HfSnS2Te2 in #156, substitutional Bi impurity at the Te site (site 4 of 4), 1 of 12 replaced; r²SCAN+D3(BJ)+SOC (remark: doubtful: it includes the strain energy of another functional's geometry); substitution energy E_sub: 1.59 eV
IrRhIn2(110) in #225, thickness t = 11.3 Å; PET-MAD-S 1.6 (machine-learned potential); γ_surf: 1.31 J/m²
Ca2SnTe3 in P-3m1, (11-20) surface, 6.7 Å film; HSE; calculated lowest direct band-gap energy E_dir: 0.594 eV
La2RuIrP2O2 in #115, neutral N interstitial defect, relative to the pure elements, supercell of 32 atoms; PET-OMAD-S (machine-learned potential); defect formation energy: 1.28 eV
Ti4Fe3Pd in #123; GGA-PBEsol; density of electronic states g(E) within roughly 0.4 eV on either side of the Fermi level: 0.900 states/eV per atom; spin polarization near the Fermi level: 14.11 %; highest spin magnetic moment among all atomic sites: 0.458 μB
Hf2ZrC3 in P-1, W substituting for Zr, 1 in 4; r²SCAN+SOC; density of electronic states g(E) within roughly 0.4 eV on either side of the Fermi level: 0.178 states/eV per atom
NbCr4Ga in #216, substitutional Si impurity at the Ga site, 1 of 4 replaced; r²SCAN; density of electronic states g(E) within roughly 0.4 eV on either side of the Fermi level: 0.551 states/eV per atom
Mg2CdZnSe4 in #156; HSE; calculated largest gap near EF: 2.298 eV; calculated occupied-unoccupied gap: 2.298 eV